Relaxed structures from a DFT study of W on Al's site in Al8SbAs7 (F-43m)

They can include metastable forms and reference structures, such as a clean host or a free molecule. Learned potentials proposed many of the starting structures, and made any amorphous part.

A periodic cell (Al31As28Sb4W, charge +2, net moment 1 μB), relaxed in DD-RSH-CAM:
64
Lattice="0 11.485 0 -11.485 0 0 0 0 11.485" pbc="T T T"
As -2.894 2.865 0.006
As -8.622 8.593 0.006
Al -4.323 1.422 1.426
Al -1.478 4.344 1.376
Al -10.066 7.164 1.426
Al -7.142 10.008 1.376
Al -7.243 4.245 1.543
Al -4.259 7.228 1.482
Al -1.505 9.983 1.523
W -9.944 1.542 1.557
As -2.888 0.001 2.86
As -5.734 2.861 2.865
As -0.035 2.866 2.88
As -2.884 5.73 2.869
As -8.626 5.754 2.865
As -5.757 8.603 2.869
As -0.002 8.599 2.86
As -8.623 11.449 2.88
Al -1.513 7.232 4.245
Al -4.255 9.975 4.245
Al -1.489 1.384 4.347
Al -7.228 1.529 4.266
Al -9.959 4.261 4.267
Al -4.323 4.308 4.311
Al -7.18 7.165 4.311
Al -10.104 9.997 4.348
As -2.887 2.869 5.735
As -5.749 5.739 5.735
Sb -0.021 5.733 5.733
As -8.618 8.6 5.736
As -2.881 8.606 5.744
Sb -5.756 11.467 5.731
As -0.013 11.474 5.743
As -8.622 2.866 5.759
Al -10.067 1.42 7.161
Al -4.26 1.486 7.231
Al -1.516 4.249 7.23
Al -7.175 4.312 7.168
Al -10.001 7.227 7.231
Al -4.321 7.166 7.166
Al -7.239 9.972 7.23
Al -1.445 10.042 7.167
As -8.624 0 8.591
As -5.753 2.873 8.603
As -0.003 2.863 8.591
As -8.614 5.734 8.603
As -2.881 5.75 8.608
As -5.737 8.607 8.607
As -0.016 8.618 8.614
As -2.87 11.471 8.613
Al -7.13 1.37 9.996
Al -1.529 1.538 9.965
Al -4.254 4.246 9.976
Al -10.117 4.356 9.996
Al -7.241 7.233 9.976
Al -1.444 7.173 10.04
Al -9.948 9.959 9.965
Al -4.314 10.043 10.039
As -8.676 2.812 11.418
Sb -11.412 0.075 11.475
Sb -5.776 5.712 11.467
As -0.012 5.753 11.475
As -2.862 8.625 11.467
As -5.734 11.476 11.475

A periodic cell (Al31As28Sb4W, charge +1, net moment 2 μB), relaxed in DD-RSH-CAM:
64
Lattice="0 11.485 0 -11.485 0 0 0 0 11.485" pbc="T T T"
Sb -11.46 0.026 0.003
As -2.887 2.869 0.001
As -8.617 8.599 0.001
Al -4.319 1.426 1.429
Al -1.469 4.337 1.396
Al -10.06 7.167 1.429
Al -7.15 10.017 1.396
Al -7.232 4.254 1.502
Al -4.251 7.235 1.483
Al -1.499 9.987 1.511
W -9.968 1.518 1.562
As -2.882 0.004 2.866
As -5.733 2.874 2.862
As -0.047 2.891 2.891
As -2.88 5.74 2.873
As -8.612 5.753 2.862
As -11.482 8.605 2.866
As -5.746 8.606 2.873
As -8.595 11.44 2.891
Al -1.502 7.236 4.249
Al -4.25 9.984 4.249
Al -1.475 1.403 4.343
Al -7.224 1.522 4.258
Al -9.964 4.262 4.258
Al -4.318 4.31 4.311
Al -7.177 7.168 4.311
Al -10.083 10.011 4.343
As -2.884 2.875 5.742
As -5.745 5.741 5.74
Sb -0.006 5.744 5.738
As -8.611 8.602 5.742
As -2.875 8.611 5.748
Sb -5.742 11.48 5.738
As -0.006 11.48 5.744
As -8.617 2.869 5.753
Al -10.06 1.426 7.167
Al -4.255 1.494 7.242
Al -7.175 4.311 7.172
Al -1.502 4.252 7.231
Al -9.993 7.231 7.242
Al -4.316 7.171 7.172
Al -7.234 9.985 7.231
Al -1.438 10.048 7.173
As -8.612 0.006 8.596
As -11.48 2.874 8.596
As -5.753 2.874 8.611
As -8.612 5.733 8.611
As -2.873 5.751 8.61
As -5.735 8.613 8.61
As -0.009 8.62 8.618
As -2.866 11.477 8.618
Al -7.159 1.405 10.026
Al -1.504 1.528 9.977
Al -10.081 4.327 10.026
Al -4.255 4.252 9.982
Al -7.234 7.231 9.982
Al -9.958 9.982 9.977
Al -1.438 7.176 10.05
Al -4.31 10.048 10.05
As -8.624 2.862 11.461
Sb -5.746 5.74 11.476
As -0.004 5.747 11.477
As -2.863 8.623 11.477
As -5.739 11.482 11.477

A periodic cell (Al31As28Sb4W, net moment 3 μB), relaxed in DD-RSH-CAM:
64
Lattice="0 11.485 0 -11.485 0 0 0 0 11.485" pbc="T T T"
As -2.879 2.867 0.005
As -0.004 5.732 0
As -8.619 8.607 0.005
As -2.857 8.629 -0.001
As -5.754 11.482 0
Sb -11.434 0.052 0.056
Al -4.32 1.424 1.431
Al -1.438 4.297 1.435
Al -10.062 7.166 1.431
Al -7.189 10.048 1.435
W -9.861 1.626 1.492
Al -7.224 4.262 1.476
Al -4.241 7.245 1.488
Al -1.48 10.006 1.504
As -0.055 2.811 2.902
As -5.754 2.862 2.862
As -8.624 5.732 2.862
As -2.883 5.729 2.869
As -5.757 8.603 2.869
As -0.003 8.601 2.874
As -8.675 11.431 2.903
As -2.885 11.483 2.874
Al -7.261 1.483 4.239
Al -10.003 4.225 4.239
Al -1.506 7.226 4.249
Al -4.261 9.98 4.249
Al -1.475 1.407 4.35
Al -4.329 4.299 4.308
Al -7.187 7.157 4.308
Al -10.079 10.011 4.35
As -8.621 2.865 5.747
As -2.893 2.874 5.745
As -5.748 5.738 5.739
Sb -0.003 5.739 5.738
As -8.612 8.593 5.745
Sb -5.747 11.483 5.738
As -2.877 8.609 5.75
As -0.015 11.471 5.755
Al -10.063 1.424 7.169
Al -4.247 1.491 7.237
Al -1.506 4.248 7.231
Al -7.18 4.306 7.168
Al -9.995 7.239 7.237
Al -4.318 7.168 7.175
Al -7.238 9.981 7.231
Al -1.442 10.044 7.188
As -8.614 0.001 8.599
As -5.733 2.876 8.592
As 0 2.872 8.599
As -8.611 5.754 8.592
As -2.872 5.751 8.614
As -5.735 8.614 8.615
As -0.008 8.617 8.629
As -2.869 11.478 8.63
Al -7.142 1.415 10.001
Al -1.48 1.502 10.003
Al -4.25 4.246 9.988
Al -10.071 4.344 10.002
Al -7.24 7.236 9.988
Al -9.984 10.006 10.003
Al -1.437 7.171 10.064
Al -4.316 10.049 10.064
As -8.531 2.955 11.326
Sb -5.728 5.758 11.475

A periodic cell (Al31As28Sb4W, charge -1, net moment 2 μB), relaxed in DD-RSH-CAM:
64
Lattice="0 11.485 0 -11.485 0 0 0 0 11.485" pbc="T T T"
As -2.874 2.868 0.009
Sb -5.736 5.751 0.006
As -8.619 8.612 0.009
Sb -11.409 0.079 0.094
Al -4.319 1.425 1.432
Al -1.427 4.287 1.442
Al -10.061 7.167 1.432
Al -7.197 10.058 1.441
W -9.831 1.649 1.465
Al -7.236 4.252 1.497
Al -4.239 7.247 1.488
Al -1.472 10.015 1.481
As -0.027 2.812 2.864
As -5.757 2.854 2.876
As -8.633 5.73 2.877
As -2.88 5.73 2.868
As -5.756 8.606 2.868
As -0.007 8.604 2.869
As -8.672 11.455 2.868
As -2.883 11.479 2.87
Al -7.273 1.462 4.246
Al -10.026 4.213 4.246
Al -1.501 7.223 4.249
Al -4.264 9.985 4.249
Al -1.458 1.431 4.316
Al -4.328 4.296 4.309
Al -7.191 7.158 4.309
Al -10.057 10.027 4.318
As -2.884 2.877 5.742
As -5.751 5.735 5.741
As -8.609 8.602 5.742
As -2.88 8.607 5.746
As -0.01 11.477 5.732
Sb -5.743 0.002 5.753
As -8.62 2.868 5.753
Sb -11.484 5.745 5.753
Al -10.066 1.42 7.167
Al -4.238 1.496 7.235
Al -1.504 4.244 7.237
Al -7.184 4.302 7.174
Al -9.991 7.248 7.236
Al -4.32 7.166 7.175
Al -7.243 9.982 7.238
Al -1.437 10.049 7.169
As -5.736 2.867 8.597
As -0.014 2.857 8.606
As -2.879 5.745 8.619
As -8.619 5.751 8.597
As -5.741 8.607 8.619
As -0.011 8.618 8.615
As -8.63 11.473 8.606
As -2.868 11.476 8.614
Al -7.158 1.403 10.008
Al -1.479 1.464 10.027
Al -4.256 4.239 9.999
Al -10.083 4.328 10.009
Al -7.248 7.23 9.999
Al -10.023 10.008 10.028
Al -1.436 7.173 10.057
Al -4.313 10.05 10.057
As -8.51 2.975 11.318
As -0.008 5.736 11.483
As -2.857 8.629 11.476
As -5.75 11.479 11.483

A periodic cell (Al31As28Sb4W, charge -1, net moment 4 μB), relaxed in DD-RSH-CAM with forces of up to 0.15 eV/Å left:
64
Lattice="0 11.485 0 -11.485 0 0 0 0 11.485" pbc="T T T"
Sb -11.355 0.132 0.115
Sb -5.779 5.708 0.055
Al -4.314 1.423 1.432
Al -1.448 4.283 1.437
Al -10.064 7.172 1.432
Al -7.202 10.037 1.437
Al -7.331 4.155 1.511
Al -4.25 7.237 1.473
Al -1.444 10.042 1.456
W -9.726 1.759 1.62
As -0.091 2.839 2.936
As -5.738 2.856 2.865
As -8.63 5.748 2.866
As -2.879 5.74 2.864
As -5.746 8.607 2.864
As -0.015 8.611 2.86
As -8.647 11.395 2.937
As -2.875 11.471 2.86
Al -7.302 1.505 4.195
Al -9.982 4.185 4.195
Al -1.486 1.408 4.344
Al -4.318 4.297 4.297
Al -7.189 7.168 4.297
Al -1.492 7.221 4.25
Al -10.078 9.999 4.344
Al -4.266 9.994 4.251
Sb -5.755 0.032 5.724
As -2.897 2.874 5.747
Sb -11.454 5.731 5.725
As -5.75 5.736 5.731
As -8.612 8.589 5.747
As -2.88 8.606 5.74
As -0.021 11.465 5.748
As -8.618 2.869 5.754
Al -10.063 1.424 7.164
Al -4.245 1.489 7.242
Al -7.183 4.303 7.175
Al -1.498 4.256 7.217
Al -9.997 7.242 7.242
Al -4.32 7.167 7.176
Al -7.23 9.988 7.217
Al -1.448 10.038 7.188
As -5.727 2.879 8.593
As -0.018 2.859 8.59
As -2.878 5.742 8.618
As -8.608 5.76 8.593
As -5.744 8.608 8.618
As -0.007 8.624 8.633
As -8.628 11.468 8.591
As -2.862 11.479 8.633
Al -7.149 1.404 9.974
Al -1.451 1.461 10.027
Al -10.082 4.337 9.973
Al -4.269 4.255 10.011
Al -7.232 7.217 10.011
Al -10.025 10.036 10.027
Al -1.44 7.17 10.059
Al -4.316 10.046 10.059
As -8.524 2.962 11.239
As -2.876 2.853 11.475
As -0.009 5.726 11.482
As -8.634 8.61 11.475
As -2.856 8.63 11.482
As -5.76 11.478 11.483

A periodic cell (Al31As28Sb4W, charge -2, net moment 3 μB), relaxed in DD-RSH-CAM with forces of up to 0.15 eV/Å left:
64
Lattice="0 11.485 0 -11.485 0 0 0 0 11.485" pbc="T T T"
As -5.75 0.011 0.003
As -11.479 5.741 0.005
As -2.851 8.636 0.016
Sb -11.27 0.213 0.174
Sb -5.902 5.58 0.187
Al -4.285 1.436 1.434
Al -1.468 4.311 1.432
Al -10.058 7.215 1.434
Al -4.29 7.202 1.444
Al -7.187 10.04 1.439
Al -1.413 10.078 1.449
W -9.632 1.895 1.733
Al -7.585 3.922 1.768
As -0.153 2.838 2.916
As -5.656 2.867 2.89
As -2.873 5.774 2.874
As -8.616 5.865 2.887
As -5.719 8.624 2.869
As -0.018 8.628 2.87
As -8.647 11.389 2.919
As -2.867 11.473 2.867
Al -9.79 4.011 3.983
Al -7.377 1.61 4.1
Al -4.284 4.321 4.319
Al -7.165 7.218 4.323
Al -1.451 7.206 4.283
Al -4.254 10.009 4.272
Al -1.503 1.417 4.363
Al -10.065 10.004 4.352
Sb -11.355 5.642 5.628
Sb -5.788 0.074 5.681
As -5.735 5.757 5.747
As -0.004 0.001 5.755
As -8.589 2.886 5.803
As -2.884 2.892 5.775
As -8.605 8.61 5.773
As -2.856 8.613 5.755
Al -10.047 1.443 7.182
Al -4.245 1.481 7.237
Al -7.166 4.326 7.202
Al -1.468 4.309 7.197
Al -10.021 7.223 7.215
Al -4.3 7.184 7.195
Al -7.194 9.998 7.219
Al -1.432 10.052 7.202
As -5.701 2.892 8.598
As -0.022 2.885 8.585
As -8.6 5.791 8.599
As -2.873 5.752 8.635
As -11.479 8.637 8.645
As -5.732 8.605 8.644
As -8.608 11.467 8.586
As -2.842 0.006 8.653
Al -7.134 1.411 9.958
Al -10.077 4.354 9.961
Al -10.013 10.066 10.048
Al -1.417 1.478 10.053
Al -4.306 4.304 10.052
Al -7.187 7.179 10.06
Al -1.437 7.189 10.066
Al -4.299 10.05 10.07
As -8.545 2.94 11.197
As -2.875 2.878 11.463
As -8.61 8.621 11.466

A periodic cell (Al31As28Sb4W, charge -3), relaxed in DD-RSH-CAM with forces of up to 0.11 eV/Å left:
64
Lattice="0 11.485 0 -11.485 0 0 0 0 11.485" pbc="T T T"
Sb -11.236 0.253 0.036
As -0.094 5.795 0.039
As -2.819 8.667 0.006
As -5.691 11.392 0.039
Sb -5.868 5.617 0.212
W -9.309 2.175 0.77
Al -4.301 1.432 1.434
Al -10.054 7.185 1.434
Al -1.353 10.134 1.415
Al -1.431 4.295 1.491
Al -4.246 7.241 1.478
Al -7.191 10.054 1.491
Al -7.538 3.948 1.831
As -8.64 0.218 2.623
As -11.267 2.846 2.621
As -2.82 0.03 2.853
As -2.881 5.758 2.898
As -5.729 8.606 2.899
As -11.458 8.665 2.853
As -5.663 2.836 2.967
As -8.65 5.823 2.967
Al -7.269 1.447 4.222
Al -1.284 1.522 4.159
Al -10.04 4.216 4.221
Al -1.472 7.266 4.237
Al -4.22 10.015 4.236
Al -9.966 10.201 4.16
Al -4.294 4.322 4.364
Al -7.164 7.192 4.365
As -11.465 0.022 5.679
As -8.608 2.879 5.744
As -2.809 2.852 5.684
As -8.634 8.677 5.685
As -5.778 5.707 5.797
Sb -0.011 5.753 5.761
As -2.878 8.608 5.75
Sb -5.732 11.475 5.761
Al -1.42 10.066 7.135
Al -10.059 1.428 7.161
Al -4.254 1.553 7.242
Al -1.554 4.266 7.243
Al -9.934 7.231 7.242
Al -4.332 7.154 7.191
Al -7.219 9.932 7.244
Al -7.209 4.277 7.301
As -0.106 2.814 8.559
As -0.045 8.58 8.577
As -8.673 11.379 8.558
As -2.906 11.44 8.576
As -5.85 2.715 8.698
As -8.773 5.635 8.699
As -2.958 5.709 8.667
As -5.777 8.528 8.667
Al -1.521 1.405 10
Al -4.401 4.19 10.03
Al -7.295 7.084 10.031
Al -1.487 7.169 10.036
Al -10.082 9.966 10.001
Al -4.317 10 10.036
Al -7.67 0.988 10.523
Al -10.494 3.819 10.521
As -7.997 3.487 10.851
As -2.874 2.876 11.478
As -8.61 8.611 11.477

A periodic cell (Al31As28Sb4W, charge -1), relaxed in DD-RSH-CAM:
64
Lattice="0 11.485 0 -11.485 0 0 0 0 11.485" pbc="T T T"
Sb -11.446 0.039 0.048
As -5.745 0.001 0.008
As -2.872 2.875 0.01
As 0.001 5.74 0.008
Sb -5.722 5.763 0.01
As -8.61 8.614 0.01
Al -4.313 1.433 1.437
Al -10.052 7.173 1.437
W -9.942 1.544 1.507
Al -7.222 4.264 1.499
Al -1.434 4.297 1.454
Al -4.231 7.255 1.501
Al -1.485 10.001 1.488
Al -7.188 10.052 1.454
As -8.625 0.01 2.881
As -2.869 0.011 2.874
As -11.476 2.86 2.881
As -5.732 2.875 2.881
As -2.868 5.75 2.876
As -8.61 5.753 2.881
As -11.475 8.616 2.874
As -5.736 8.618 2.876
Al -1.436 1.447 4.319
Al -7.244 1.493 4.259
Al -9.992 4.241 4.259
Al -4.308 4.313 4.312
Al -7.172 7.178 4.312
Al -1.486 7.241 4.255
Al -10.038 10.049 4.318
Al -4.244 9.999 4.255
As -11.481 0.004 5.744
As -2.867 2.888 5.746
As -5.737 5.748 5.747
As -8.597 8.619 5.746
Sb -5.723 0.017 5.757
As -8.608 2.878 5.762
Sb -11.468 5.762 5.757
As -2.866 8.62 5.754
Al -10.053 1.433 7.181
Al -4.231 1.508 7.248
Al -7.172 4.314 7.18
Al -1.48 4.256 7.243
Al -4.307 7.179 7.182
Al -9.978 7.254 7.248
Al -7.23 10.005 7.243
Al -1.424 10.061 7.178
As -8.612 0.008 8.618
As -2.864 0 8.618
As -11.478 2.874 8.618
As -5.736 2.881 8.614
As -8.604 5.75 8.614
As -2.863 5.754 8.62
As -5.731 8.622 8.62
As 0 8.621 8.618
Al -7.166 1.439 10.049
Al -1.485 1.486 10.012
Al -10.047 4.319 10.048
Al -4.244 4.252 10.001
Al -7.233 7.242 10.001
Al -10 10 10.012
Al -1.421 7.177 10.064
Al -4.309 10.065 10.064
As -8.58 2.906 11.459
As -2.86 8.625 11.474

A periodic cell (Al31As28Sb4W, charge -1, net moment 4 μB), relaxed in DD-RSH-CAM:
64
Lattice="0 11.485 0 -11.485 0 0 0 0 11.485" pbc="T T T"
As -5.736 0.007 0.008
As -2.868 2.89 0.012
As -11.478 5.75 0.008
Sb -5.729 5.756 0.003
As -8.595 8.617 0.012
As -2.853 8.633 0.002
Sb -11.442 0.043 0.055
Al -4.302 1.436 1.439
Al -1.444 4.34 1.448
Al -10.05 7.183 1.439
Al -7.146 10.042 1.448
Al -7.24 4.245 1.467
Al -4.237 7.248 1.49
Al -1.471 10.014 1.5
W -9.9 1.586 1.58
As -2.868 0.009 2.886
As -5.744 2.873 2.869
As -0.114 2.905 2.897
As -8.613 5.741 2.869
As -2.887 5.76 2.876
As -11.477 8.618 2.886
As -5.725 8.598 2.876
As -8.581 11.371 2.897
Al -7.248 1.466 4.233
Al -10.019 4.237 4.233
Al -1.443 1.446 4.327
Al -4.313 4.309 4.313
Al -7.176 7.172 4.313
Al -1.495 7.237 4.256
Al -10.039 10.043 4.327
Al -4.248 9.991 4.256
As -11.474 0.011 5.737
As -8.617 2.868 5.734
As -5.741 5.744 5.747
Sb -5.732 0.009 5.755
As -2.882 2.878 5.754
Sb -11.476 5.754 5.755
As -8.607 8.604 5.754
As -2.859 8.626 5.765
Al -10.051 1.435 7.185
Al -4.238 1.508 7.247
Al -7.178 4.307 7.173
Al -1.493 4.251 7.242
Al -9.977 7.247 7.247
Al -4.308 7.178 7.183
Al -7.235 9.993 7.242
Al -1.414 10.072 7.181
As -8.599 0.013 8.623
As -2.852 0.009 8.626
As -11.473 2.886 8.623
As -5.735 2.874 8.6
As -8.612 5.75 8.6
As -2.86 5.76 8.627
As -11.476 8.634 8.626
As -5.725 8.625 8.627
Al -1.466 1.502 10.026
Al -4.252 4.25 9.99
Al -7.236 7.234 9.99
Al -9.984 10.019 10.026
Al -7.156 1.45 10.056
Al -10.036 4.33 10.056
Al -1.418 7.187 10.067
Al -4.299 10.068 10.067
As -8.567 2.919 11.383

A periodic cell (Al31As28Sb4W, charge -2, net moment 5 μB), relaxed in DD-RSH-CAM:
64
Lattice="0 11.485 0 -11.485 0 0 0 0 11.485" pbc="T T T"
As -2.843 8.643 0.004
Sb -5.82 5.662 0.105
Sb -11.283 0.201 0.189
Al -4.306 1.433 1.433
Al -1.48 4.341 1.441
Al -10.055 7.182 1.432
Al -7.154 10.021 1.446
Al -7.428 4.059 1.539
Al -4.259 7.234 1.467
Al -1.416 10.069 1.454
W -9.684 1.83 1.767
As -5.737 2.849 2.875
As -0.176 2.92 2.913
As -8.634 5.753 2.87
As -2.894 5.778 2.876
As -5.718 8.598 2.876
As -0.002 8.621 2.868
As -8.566 11.347 2.914
As -2.869 11.481 2.867
Al -7.284 1.47 4.203
Al -9.995 4.163 4.166
Al -1.472 1.442 4.328
Al -4.321 4.307 4.296
Al -7.182 7.168 4.297
Al -1.477 7.23 4.262
Al -10.038 10.028 4.32
Al -4.245 9.994 4.26
As -11.481 0.006 5.729
As -8.612 2.865 5.741
As -2.895 2.887 5.748
Sb -11.433 5.735 5.737
As -5.744 5.744 5.74
As -8.602 8.596 5.744
Sb -5.725 0.027 5.758
As -2.855 8.619 5.762
Al -10.05 1.436 7.173
Al -7.185 4.305 7.17
Al -1.503 4.271 7.22
Al -4.307 7.177 7.183
Al -7.219 9.974 7.229
Al -1.416 10.069 7.189
Al -4.211 1.501 7.263
Al -9.989 7.27 7.253
As -5.716 2.886 8.584
As -0.016 2.88 8.591
As -8.603 5.775 8.585
As -2.875 5.759 8.632
As -5.726 8.606 8.638
As -8.606 11.469 8.592
As -2.819 0.011 8.658
As -11.475 8.663 8.654
Al -7.144 1.429 9.983
Al -10.056 4.341 9.984
Al -4.284 4.272 10.018
Al -7.214 7.2 10.024
Al -1.409 1.48 10.074
Al -1.425 7.192 10.062
Al -10.006 10.074 10.072
Al -4.294 10.062 10.063
As -8.594 2.89 11.238
As -5.747 0.004 11.48
As -2.878 2.881 11.476
As -11.484 5.739 11.48
As -8.604 8.612 11.48
